Calculated properties

We ran M11 on Li2CaMgBr4Cl2 (space group P1) (under uniaxial strain of -1% in the [010] direction) and found that its theoretical bandgap is 10.71 eV.
When Tl2CdZnF6 (space group P4/mmm) is calculated with optB88-vdW, the theoretical bandgap is 3.76 eV.
When VB3 (space group R-3m) is calculated with PBEsol+DMFT, the theoretical bandgap is 0.00 eV.
We ran DFT (PBEsol) on Na2Ni3Se4 (space group Fmmm) and found that its theoretical bandgap is 0.00 eV.